Formula; Symmetry; Functional; Remark; Aggregate compressional wave velocity V_P [km s⁻¹]; Transverse sound velocity v_t of the polycrystalline aggregate [km s⁻¹]; Debye characteristic temperature from elastic data [K]
OsVLiGe; F-43m; PET-MAD-S 1.6 (machine-learned potential); -; 5.173; 2.653; 374.9
ordered K1.5Rb0.5PdH2; Amm2; DFT (PBEsol); -; 3.051; 1.713; 206.3
AlGa5N6; C222; DFT (PBEsol); -; 7.673; 4.353; 643.6
LuNbAl4; F-43m; MACE-MPA-0 (machine-learned potential); -; 6.439; 3.790; 481.9
In2MgSr; Fm-3m; SevenNet-0 (machine-learned potential); -; 2.705; 0.555; 61.83
ordered Zr2As0.5P0.5; Imma; DFT (PBEsol); -; 5.624; 2.946; 370.2
Ti2SrN3; Immm; DFT (PBEsol); -; 7.943; 4.575; 656.2
GaTa3; Pm-3n; PET-OMAD-S (machine-learned potential); -; 4.199; 2.109; 274.8
Zn4AsPN6; Cm; DFT (PBEsol); -; 7.231; 3.990; 597.1
NiInSb; F-43m; PET-OMAD-S (machine-learned potential); -; 3.935; 1.862; 230.4
La2Zn3Al; Cm; DFT (PBEsol); -; 3.902; 2.241; 266.4
Sc6N3SO2; C2/m; HSE06 hybrid DFT; -; 8.941; 5.394; 771.8
CuPd7; Fm-3m; GFN1-xTB (tight binding); -; 3.932; 1.430; 194.0
VPd2; Cmcm; DFT (PBEsol); -; 5.430; 2.610; 362.8
Zr2LuY3P6; Amm2; DFT (PBEsol); doubtful: it relaxed to a cell whose proportions differ from the given one's by over 8%; 6.105; 3.633; 440.3
RhPd3Ti4La2; Amm2; DFT (PBEsol); doubtful: it relaxed to a cell whose proportions differ from the given one's by over 8%; 4.609; 2.127; 263.0